Computed values

- Al6IrCo5Ta4 (Fmm2): PET-OMat-S (machine-learned potential) transverse speed of sound in a polycrystal 2.364 km/s, elastic Debye temperature 327.1 K
- SnAg2MgTeSe3 (Cm): SevenNet-l3i5 (machine-learned potential) transverse speed of sound in a polycrystal 1.533 km/s, elastic Debye temperature 165.9 K
- ordered Hf3.5Zr0.5V3Fe3W2 (R3m): MACE-MPA-0 (machine-learned potential) transverse speed of sound in a polycrystal 2.290 km/s, elastic Debye temperature 302.8 K
- ordered Zn0.2Cd0.2Hg0.6S0.4Te0.6 (Pm): Stillinger-Weber (force field) transverse speed of sound in a polycrystal 1.584 km/s, elastic Debye temperature 173.2 K
- Al8AuAgNi2Sr4 (Cm): MACE-MPA-0 (machine-learned potential) transverse speed of sound in a polycrystal 2.641 km/s, elastic Debye temperature 310.5 K
- ordered Ta0.75Nb0.25Ni (I4mm): r²SCAN transverse speed of sound in a polycrystal 2.576 km/s, elastic Debye temperature 354.5 K
- Ni4PtPd3Co (Fmm2): EAM (force field) transverse speed of sound in a polycrystal 2.143 km/s, elastic Debye temperature 308.0 K
- AgSbO2 (P21/m): GGA-PBEsol transverse speed of sound in a polycrystal 1.483 km/s, elastic Debye temperature 191.4 K
- Sn4MoRe3W4 (Amm2): SevenNet-l3i5 (machine-learned potential) transverse speed of sound in a polycrystal 1.660 km/s, elastic Debye temperature 208.7 K
- In3Pt5 (Pbam): GGA-PBEsol transverse speed of sound in a polycrystal 1.709 km/s, elastic Debye temperature 225.2 K
- Ca3PBr2Cl (P4/mmm): PET-OMAD-S (machine-learned potential) transverse speed of sound in a polycrystal 2.969 km/s, elastic Debye temperature 325.6 K
- CuAg3Si2S2Se4 (P1): PET-OMAD-S (machine-learned potential) transverse speed of sound in a polycrystal 1.672 km/s, elastic Debye temperature 201.8 K
- In5P3As2 (C2): GGA-PBEsol transverse speed of sound in a polycrystal 2.416 km/s, elastic Debye temperature 269.4 K
- ordered Ta0.75Nb0.25As0.5P0.5 (Cm): PET-MAD-S 1.6 (machine-learned potential) transverse speed of sound in a polycrystal 3.130 km/s, elastic Debye temperature 405.4 K
- Y4CBiSb (Cmcm): MACE-MPA-0 (machine-learned potential) transverse speed of sound in a polycrystal 1.902 km/s, elastic Debye temperature 214.1 K
- ordered Hf0.75Zr1.25Au2In (Amm2): MACE-MPA-0 (machine-learned potential) transverse speed of sound in a polycrystal 1.842 km/s, elastic Debye temperature 224.7 K
- W4MoNbCN5 (Pm): PET-MAD-S 1.6 (machine-learned potential) transverse speed of sound in a polycrystal 3.098 km/s, elastic Debye temperature 474.0 K
- Sc5PBi3As (Imm2): PET-OMat-S (machine-learned potential) transverse speed of sound in a polycrystal 2.272 km/s, elastic Debye temperature 260.6 K
- Cu2ZnIn2Se2S3 (Cm): MACE-MPA-0 (machine-learned potential) transverse speed of sound in a polycrystal 2.137 km/s, elastic Debye temperature 251.3 K
- ordered Cd0.25Hg0.75Se0.75S0.25 (R3m): PET-MAD-S 1.6 (machine-learned potential) transverse speed of sound in a polycrystal 1.364 km/s, elastic Debye temperature 149.8 K
- Cd2Ba2SeS3O16 (P1): MACE-MPA-0 (machine-learned potential) transverse speed of sound in a polycrystal 2.236 km/s, elastic Debye temperature 303.9 K
- Zr2HfBa3P6 (C2/m): PET-OMat-S (machine-learned potential) transverse speed of sound in a polycrystal 2.872 km/s, elastic Debye temperature 324.7 K
- Ti2Co3NiSiGe3 (P1): PET-OMat-S (machine-learned potential) transverse speed of sound in a polycrystal 2.736 km/s, elastic Debye temperature 382.0 K
- Ni2Pt3PdFe3 (Cm): SevenNet-0 (machine-learned potential) transverse speed of sound in a polycrystal 1.764 km/s, elastic Debye temperature 251.2 K
- ordered Zn0.375Cd0.625Te (P1): bond-order (force field) (remark: doubtful: it relaxed to a cell whose proportions differ from the given one's by over 8%) transverse speed of sound in a polycrystal 1.171 km/s, elastic Debye temperature 116.1 K
- Na2CdSiSe2S2 (C2): PET-OMAD-S (machine-learned potential) transverse speed of sound in a polycrystal 1.942 km/s, elastic Debye temperature 230.8 K
- CaSr3Ba2O6 (C2): MACE-MPA-0 (machine-learned potential) transverse speed of sound in a polycrystal 3.041 km/s, elastic Debye temperature 380.6 K
- Ta3Pd (Cmmm): GGA-PBEsol transverse speed of sound in a polycrystal 2.034 km/s, elastic Debye temperature 266.3 K
- ordered Ba0.5Sr0.5Se0.25Te0.75 (Cmmm): PET-OMAD-S (machine-learned potential) transverse speed of sound in a polycrystal 1.956 km/s, elastic Debye temperature 193.6 K
- Ag12PtGa3 (Im-3m): PET-MAD-S 1.6 (machine-learned potential) transverse speed of sound in a polycrystal 1.442 km/s, elastic Debye temperature 188.6 K
- ZrMgK2SeS3 (Pm): GGA-PBEsol transverse speed of sound in a polycrystal 2.924 km/s, elastic Debye temperature 338.6 K
- Al4AsP3 (Pm-3m): LDA transverse speed of sound in a polycrystal 3.688 km/s, elastic Debye temperature 484.8 K